Calculated properties

r²SCAN predicts that tetragonal Ni2 Sc3 Zn1 in P4/mmm has an electric field gradient V_zz at Ni of 0.05 ×10²¹ V/m², a Ni-site field-gradient asymmetry parameter of 0.00, a Ni NQCC (absolute value) of 0.186 MHz, a Ni NQR frequency ν_NQR (highest line) of 0.093 MHz, an electric field gradient V_zz at Zn of 0.53 ×10²¹ V/m² and a Zn-site field-gradient asymmetry parameter of 0.00.
r²SCAN predicts that rhombohedral Cu6 Sc1 Ti2 in R-3m has a net spin moment of 0.00 μ_B/atom.
r²SCAN+U gives tetragonal Cu2 Nb1 Nd1 O8 Sr2 in I4/mcm a heat of formation of -2.66 eV per atom.
r²SCAN gives Y5Ru2Au in I4/mcm a mean Bader charge on yttrium atoms of 1.40 e, a mean Bader charge on ruthenium atoms of -2.31 e and a mean Bader charge on gold atoms of -2.40 e.
r²SCAN+U predicts that BiFeO3 in R-3c has an ab-plane hole mass of 1.3 m_e and a m_h* (∥ c) of 4.4 m_e.
r²SCAN gives orthorhombic Ag3 Ca4 Li1 in Pmm2 an ε_2 at 0.5 eV excluding the intraband (Drude) term of 81, an ε_2 at 0.75 eV excluding the intraband (Drude) term of 43, an ε_2 at 1 eV excluding the intraband (Drude) term of 23, an ε_2 at 1.25 eV excluding the intraband (Drude) term of 16, an ε_2 at 1.5 eV excluding the intraband (Drude) term of 11 and an ε_2 at 2 eV excluding the intraband (Drude) term of 5.4.
r²SCAN+rVV10 gives monoclinic Cl3 Cu1 Zn1 in C2/m a m*_e (∥ layers) of 0.38 m_e, a m*_DOS (electrons) of 0.40 m_e, a N_C (300 K) of 6.4e+18 per cm³, an energy separation between the two lowest conduction bands of 1.06 eV, an effective mass (holes) of 4.6 m_e and an in-plane m_h* of 3.1 m_e.
r²SCAN predicts that Ca6BiO8 in Fm-3m has an incompressibility of 100 GPa.
r²SCAN+rVV10 gives rocksalt NaBr an electron band mass of 0.33 m_e.
r²SCAN+U predicts that tetragonal Cu1 F4 Li2 in P4122 has a cell volume per atom of 10.2 Å³/atom.
r²SCAN gives hexagonal Mn1 Sn1 in P6/mmm a manganese 3d density of states at the Fermi energy per eV per manganese atom of 0.49, a tin 5s density of states at the Fermi energy per eV per tin atom of 0.026 and a tin 5p density of states at the Fermi energy per eV per tin atom of 0.26.
r²SCAN gives rhombohedral Ag3 F12 Li1 Rb2 in R-3 an electric field gradient V_zz at Rb of 2.51 ×10²¹ V/m², a Rb-site field-gradient asymmetry parameter of 0.00, a Rb NQCC (absolute value) of 8.10 MHz, a Rb NQR frequency ν_NQR (highest line) of 4.05 MHz, an electric field gradient V_zz at Li of -0.025 ×10²¹ V/m² and a Li-site field-gradient asymmetry parameter of 0.00.